When rhombohedral In₇Te₁₀ (R32, no. 155) is calculated with r²SCAN with spin-orbit coupling, the r2SCAN spin splitting at the conduction band minimum is 6 meV, the CBM k-linear spin-splitting strength (r2SCAN+SOC) is 0.31 eV Å, the relative weight of the Rashba component in the r2SCAN conduction-band-edge spin texture is 0.00 %, the proportion of conduction band edge spin polarization along one axis, r2SCAN meta-GGA is 100 %, the overall weight of one spin axis in the CB-edge spin texture with the r2SCAN meta-GGA is 100 % and the ΔE_valley (VBM, r2SCAN) is 0.000 meV.
When InGaTe3 (Cc) is calculated with r²SCAN with spin-orbit coupling, the r2SCAN spin splitting at the conduction band minimum is 22 meV and the ΔE_valley (VBM, r2SCAN) is 0.000 meV.
When Ga7Te10 (R32) is calculated with r²SCAN with spin-orbit coupling, the r2SCAN spin splitting at the conduction band minimum is 31 meV, the CBM k-linear spin-splitting strength (r2SCAN+SOC) is 0.39 eV Å, the relative weight of the Rashba component in the r2SCAN conduction-band-edge spin texture is 3 %, the proportion of conduction band edge spin polarization along one axis, r2SCAN meta-GGA is 75 %, the overall weight of one spin axis in the CB-edge spin texture with the r2SCAN meta-GGA is 36 % and the ΔE_valley (VBM, r2SCAN) is 0.000 meV.
When orthorhombic Bi₂GeO₅ (Cmc2₁, no. 36) is calculated with r²SCAN with spin-orbit coupling, the r2SCAN spin splitting at the conduction band minimum is 0.000 meV, the CBM k-linear spin-splitting strength (r2SCAN+SOC) is 0.13 eV Å, the relative weight of the Rashba component in the r2SCAN conduction-band-edge spin texture is 47 %, the proportion of conduction band edge spin polarization along one axis, r2SCAN meta-GGA is 100 %, the overall weight of one spin axis in the CB-edge spin texture with the r2SCAN meta-GGA is 100 % and the ΔE_valley (VBM, r2SCAN) is 0.000 meV.
We ran r²SCAN with spin-orbit coupling on rhombohedral In₂SnBr₆ (R3, no. 146) and found that its r2SCAN spin splitting at the conduction band minimum is 0.000 meV, its CBM k-linear spin-splitting strength (r2SCAN+SOC) is 0.06 eV Å, its relative weight of the Rashba component in the r2SCAN conduction-band-edge spin texture is 70 %, its proportion of conduction band edge spin polarization along one axis, r2SCAN meta-GGA is 49 %, its overall weight of one spin axis in the CB-edge spin texture with the r2SCAN meta-GGA is 49 % and its ΔE_valley (VBM, r2SCAN) is 0.000 meV.
When orthorhombic Mg₃Te₂Se (Cmc2₁, no. 36) is calculated with r²SCAN with spin-orbit coupling, the r2SCAN spin splitting at the conduction band minimum is 0.000 meV, the CBM k-linear spin-splitting strength (r2SCAN+SOC) is 0.02 eV Å, the relative weight of the Rashba component in the r2SCAN conduction-band-edge spin texture is 0.00 % and the ΔE_valley (VBM, r2SCAN) is 0.000 meV.
When MgCd2Te3 (Cc) is calculated with r²SCAN with spin-orbit coupling, the r2SCAN spin splitting at the conduction band minimum is 0.000 meV, the CBM k-linear spin-splitting strength (r2SCAN+SOC) is 0.03 eV Å, the relative weight of the Rashba component in the r2SCAN conduction-band-edge spin texture is 0.00 % and the ΔE_valley (VBM, r2SCAN) is 0.000 meV.
When orthorhombic Au₂(SeO₃)₂(SeO₄) (Cmc2₁, no. 36) is calculated with r²SCAN with spin-orbit coupling, the r2SCAN spin splitting at the conduction band minimum is 5 meV, the CBM k-linear spin-splitting strength (r2SCAN+SOC) is 0.26 eV Å, the relative weight of the Rashba component in the r2SCAN conduction-band-edge spin texture is 48 %, the proportion of conduction band edge spin polarization along one axis, r2SCAN meta-GGA is 100 %, the overall weight of one spin axis in the CB-edge spin texture with the r2SCAN meta-GGA is 100 % and the ΔE_valley (VBM, r2SCAN) is 0.000 meV.